{"compound": "Si2GeS6", "space_group": "Fdd2, orthorhombic", "method": "GAM", "energy relative to the composition-weighted average of GeS2 and SiS2 in their Fdd2 forms [meV per atom]": -1.311}